First-principles data

Task: estimate the r2SCAN meta-GGA result for the magnesium zinc oxide MgZn7O8 in Cm, No. 8.
Answer: distance to the convex hull 12 meV atom⁻¹, cohesive energy E_c 3.96 eV/atom and ρ_calc 5.36 g/cm3

Task: estimate the r2SCAN with spin–orbit coupling result for the bismuth indium sulfide Bi3InS6 in R3m, No. 160 (remark: The undoped crystal's own electrons and holes change the coefficient by 10 μV/K or more up to 10¹⁸ per cm³ at 600 K and up to 10¹⁹ at 900 K, and the second set's often at heavier doping and lower temperature too. Those values, of which some even have their sign reversed, hang on the gap, and on giving electrons and holes the same relaxation time. r2SCAN usually makes a gap too narrow. HSE06 gives these bands a gap of 0.81 eV).
Answer: carrier concentration n = p in the undoped material at room temperature 1.3e+14 cm^-3, carrier concentration n = p in the undoped material at 600 K 1.3e+17 cm^-3 and carrier concentration n = p in the undoped material at 900 K 1.8e+18 cm^-3